Simulation summary

r²SCAN with HSE06 band edges run on NiSi on Si(001), with segregated Mg (remark: this method failed its lab check) finished: barrier height ΦBn = 0.50 eV, barrier height ΦBp = 0.62 eV
a dielectric-dependent hybrid with spin–orbit coupling run on β-Ga₁.₇₅Al₀.₂₅O₃–β-Ga₂O₃ heterointerface, (2̄01) orientation, at the in-plane lattice constant of β-Al₀.₇₅In₀.₂₅GaO₃ (remark: this method failed a lab check: barrier for holes) finished: Ev(first layer) - Ev(second layer) = -0.019 eV
r²SCAN+rVV10 run on F-43m GaSb(110) on Imma Zn2SnO4(010) [spinel (110)] finished: work of separation per unit area = 1.65 J/m2, shortest distance across the interface = 1.86 Å, interfacial dipole shift = 0.05 eV
r²SCAN+rVV10 run on VTe₂/1L-WS₂ finished: unrelaxed work of adhesion = 0.280 J/m2, interfacial spacing = 3.611 Å, contact work function = 4.837 eV, vacuum level shift on adding the 2D layer = 0.044 eV
a dielectric-dependent hybrid with spin–orbit coupling run on KNb₀.₂₅Ta₀.₇₅O₃–Ba₀.₅Pb₀.₅Hf₀.₇₅Ti₀.₂₅O₃ heterointerface, (001) orientation, at the in-plane lattice constant of PrScO₃ (remark: this method failed a lab check: barrier for electrons) finished: Ec(second layer) - Ec(first layer) = 0.901 eV
r²SCAN with HSE06 band edges run on WSi2 on Ge(001) finished: barrier height ΦBn = 0.67 eV, barrier height ΦBp = -0.02 eV
r²SCAN run on La dissolved in Cu at 900 K finished: ΔG_seg (bulk → GB) = -1.853 eV, segregation energy at the most favourable site = -2.425 eV, excess volume per solute atom = 22.437 Å^3
r²SCAN with hybrid band edges run on amorphous Al0.6Zr0.4O1.7 on GaN (remark: a learned potential made the glass) finished: valence band offset (barrier for holes) = 1.236 eV